compound & symmetry & system & functional & remark & formation energy E$_f$ [eV] \\
\hline
AlZn$_3$Pt$_4$Sr$_2$ & P-4m2 & neutral Zn antisite on the Pt site (site 1 of 3), pure-element reservoirs, 40-atom supercell & hybrid DFT (HSE06) & doubtful: it includes the strain energy of another functional's geometry & 1.6 \\
Ca3Ga4Al2 & C2/m & neutral C interstitial, 27-atom cell, from the pure elements & hybrid DFT (HSE06) & doubtful: it includes the strain energy of another functional's geometry & 2.0 \\
Zn$_4$Cd$_3$Se$_7$ & R3 & neutral Cd vacancy defect, pure-element reservoirs, 42-atom supercell & TM & doubtful: it includes the strain energy of another functional's geometry & 3.0 \\
SnAlCuSe$_4$ & Imma & neutral native Cu interstitial, pure-element reservoirs, 28-atom supercell & hybrid DFT (HSE06) & doubtful: it includes the strain energy of another functional's geometry & 0.5 \\
RhLa$_8$Ge$_5$ & I-4 & neutral N interstitial, pure-element reservoirs, 28-atom supercell & hybrid DFT (HSE06) & doubtful: it includes the strain energy of another functional's geometry & -1.5 \\
AlMnSi & Pnma & neutral Al vacancy defect, pure-element reservoirs, 24-atom supercell & DFT (r2SCAN) & doubtful & 2.4 \\
Cu$_3$Pd$_4$Pt & Pmma & neutral Pt vacancy defect, pure-element reservoirs, 32-atom supercell & r2SCAN+SOC & doubtful: it includes the strain energy of another functional's geometry & 1.5 \\
PdSn2 & Fm-3m & neutral Pd-on-Sn antisite, 24-atom cell, Sn-rich & DFT (r2SCAN) & - & 1.1 \\
Zn$_2$CaSr$_3$ & P4/mmm & neutral N interstitial, pure-element reservoirs, 24-atom supercell & PET-MAD-S 1.6 (machine-learned potential) & - & -2.0 \\
CuNi$_3$Co$_2$ & P-3m1 & neutral Ni vacancy defect, pure-element reservoirs, 36-atom supercell & MACE-MPA-0 (machine-learned potential) & - & 1.5 \\
SnRh$_5$ & Cmmm & neutral Rh vacancy defect (site 3 of 3), supercell size: 36 atoms, chemical potential limit: Rh-rich & DFT (PBEsol) & - & 1.8 \\
Mn$_2$MgCl$_6$ & C2/m & neutral Cl vacancy defect (next to 3 Mn), pure-element reservoirs, 36-atom supercell & optB88-vdW & not the ground state; doubtful: it includes the strain energy of another functional's geometry & 3.9 \\
In8As7Sb & R3 & neutral As-on-In antisite (site 2 of 4), 32-atom cell, from the pure elements & PET-OMAD-S+D3(BJ) (machine-learned potential) & - & 0.7 \\
PtRhCa$_6$ & P-31c & neutral Rh vacancy defect, pure-element reservoirs, 32-atom supercell & hybrid DFT (HSE06) & doubtful: it includes the strain energy of another functional's geometry & 1.2 \\
IrSr$_3$O$_6$ & P2$_1$/c & neutral O vacancy defect (site 3 of 3), pure-element reservoirs, 40-atom supercell & hybrid DFT (HSE06) & not the ground state; doubtful: it includes the strain energy of another functional's geometry & 2.8 \\
La4BiTe7 & P-4m2 & neutral Bi-on-Te antisite (site 4 of 5), 24-atom cell, from the pure elements & hybrid DFT (HSE06) & doubtful: it includes the strain energy of another functional's geometry & 2.1 \\
Zn$_4$Hg$_2$S$_5$Se & P3m1 & neutral Hg vacancy defect (site 2 of 2), pure-element reservoirs, 36-atom supercell & hybrid DFT (HSE06) & doubtful: it includes the strain energy of another functional's geometry & 3.2 \\
VMo$_2$WSe$_8$ & Pmm2 & neutral native Mo interstitial, pure-element reservoirs, 24-atom supercell & DFT (LDA) & doubtful: it includes the strain energy of another functional's geometry & 1.1 \\
SnSi$_3$ & P1 & neutral Sn vacancy defect (site 2 of 2), supercell size: 32 atoms, chemical potential limit: Sn-rich & hybrid DFT (HSE06) & doubtful: it includes the strain energy of another functional's geometry & 3.9 \\
Zr2TiMoC4 & C2/m & neutral Ti vacancy, 32-atom cell, from the pure elements & DFT (PBEsol) & - & 7.2 \\
HfZrTi2Si8 & Pmm2 & neutral Zr-on-Hf antisite, 48-atom cell, from the pure elements & hybrid DFT (HSE06) & doubtful: it includes the strain energy of another functional's geometry & -0.3 \\
Ni$_3$PdZr$_3$As$_4$ & Pm & neutral As vacancy defect (next to 2 Ni, 2 Pd and 3 Zr), pure-element reservoirs, 33-atom supercell & DFT (r2SCAN) & - & 3.1 \\
Cs4Rb2SbBi & P-6m2 & neutral Sb vacancy, 32-atom cell, from the pure elements & PET-MAD-S 1.6 (machine-learned potential) & - & 3.0 \\
NbPtGe & P-6m2 & neutral Nb vacancy, 36-atom cell, from the pure elements & DFT (PBEsol) & - & 0.7 \\
NbTa$_7$C$_4$ & P3m1 & neutral native Nb interstitial, pure-element reservoirs, 48-atom supercell & r2SCAN+D3(BJ)-ATM & - & 8.4 \\
GaNiCoSc & F-43m & neutral Co antisite on the Sc site, pure-element reservoirs, 32-atom supercell & PET-OMat-S (machine-learned potential) & - & 1.6 \\
CuCo$_4$Ti$_3$ & R-3m & neutral Co vacancy defect (next to 6 Co, 1 Cu and 7 Ti), pure-element reservoirs, 32-atom supercell & DFT (LDA) & doubtful: it includes the strain energy of another functional's geometry & 1.6 \\
V$_4$MgO$_{10}$ & P-1 & neutral vanadium vacancy defect (4-fold site), pure-element reservoirs, 30-atom supercell & hybrid DFT (HSE06) & - & 11.0 \\
Ag9ZnIn2 & P4/mmm & neutral In-on-Ag antisite (site 3 of 4), 24-atom cell, from the pure elements & PET-OMat-S (machine-learned potential) & - & 0.4 \\
Ba3Cu4P4 & P-3m1 & neutral P vacancy (4-fold site), 33-atom cell, from the pure elements & r2SCAN+SOC & doubtful: it includes the strain energy of another functional's geometry & 0.5 \\
Sn$_2$Si$_3$ & I-4m2 & neutral Sn antisite on the Si site (site 2 of 3), supercell size: 30 atoms, chemical potential limit: Si-rich & AM05 & doubtful: it includes the strain energy of another functional's geometry & -0.3 \\
RhIr$_3$La$_2$Ge$_4$ & P-4m2 & neutral H interstitial, pure-element reservoirs, 30-atom supercell & rev-vdW-DF2 & doubtful: it includes the strain energy of another functional's geometry & 0.4 \\